We ran hybrid DFT (HSE06) on the vacancy-Zr pair (V_O–Zr_Hf) in monoclinic hafnium(IV) oxide (O site, CN = 4 (Hf), d_avg = 2.20 Å, M = 1 μB (q = +1), 0 μB (q = 0), metastable at q = +1) (remark: such values missed their lab check) and found that its FWHM at 0 K of the luminescence from electron capture by a centre of charge +1 is 0.48 eV. When the reaction Al(CH3)3* → Al(CH3)2* + CH3* on Al-terminated θ-CuAl2(001) precovered with 4.1 CH3 per nm² (1.46 nm² cell) is calculated with harmonic transition-state theory on RPBE//rev-vdW-DF2 (remark: the surface itself rearranges; the saddle has no imaginary mode on a rigid slab; may be too fast, as any rise to the separated fragments isn't counted), the log10(k_f/s⁻¹) at 200 °C is 6.5, the log10(k_f/s⁻¹) at 300 °C is 7.4 and the log10(k_f/s⁻¹) at 400 °C is 8.0. We ran LC-ωPBE-D3(BJ)/SMD//B3LYP-D4 on the aqueous cleavage of the Ge-Ge bond of Ge(GeH3)(OH)2-GeH3 (a cluster model of germanium) by water (helped by HF) (3 further explicit waters, etchant at 1 mol/L, direct path with no adduct) (remark: this method missed its lab check; the change with temperature is unreliable; ωB97M-V's barriers for Ge and SiGe are far above those from measured etch rates) and found that its per-bond log10 TST rate (rate in s⁻¹) for 1 M etchant at T = 80 °C is -12.7. When the band of the O-H stretch of OH bonded to two Al (one mode per cell) at the reacting site after the step O-H* + Hf(MeCp)2Me(OMe) → O-Hf(MeCp)2(OMe)* + CH4 on hydroxylated alpha-Al2O3 (0001) carrying 15.3 × 10¹⁴ bridging OH/cm² (cell area 1.4 nm²) is calculated with rev-vdW-DF2 (remark: the product may have lower forms), the bond length averaged over the stretching bonds is 0.972 Å. We ran a collision-limit estimate on ωB97M-V//PBE0-D3(BJ) on the gas-phase reaction FeCp(SiH3)(CO)2 → FeCp(CO)2 + SiH3 (remark: not checked against measurements; unsure, as CCSD(T) disagrees) and found that its common logarithm of an upper bound on the high-pressure-limit rate constant in s⁻¹ at 200 °C is -7.9, its common logarithm of an upper bound on the high-pressure-limit rate constant in s⁻¹ at 300 °C is -3.1 and its common logarithm of an upper bound on the high-pressure-limit rate constant in s⁻¹ at 400 °C is 0.1. We ran G0W0 from r²SCAN + r²SCAN relaxation energies on Sn on Mg's site in rutile MgF2 (space group P42/mnm) (remark: the host's gap may be too narrow; not converged with the cell's size; not checked against measurements) and found that its (0/-1) CTL above the VBM is 11.13 eV. When Br atom transfer from adsorbed SiBr2Cl2 to the Si-terminated NbSi2(10-12) surface, leaving SiBrCl2* is calculated with rev-vdW-DF2 (remark: this method missed its lab check), the transition-state energy relative to the adsorbed reactant is 0.30 eV and the transition-state level on the energy profile, with the gas-phase reactant as zero is -0.17 eV. We ran B2GP-PLYP-D3(BJ)//ωB97X-D3(BJ) on gaseous ZnCl2(NH3) (name: amminedichlorozinc) (remark: not checked against measurements) and found that its first vertical ionization energy is 10.68 eV, its adiabatic ionization energy is 9.89 eV, its vertical EA is 0.17 eV, its adiabatic electron affinity EA_ad is 0.42 eV and its anion VDE is 1.73 eV.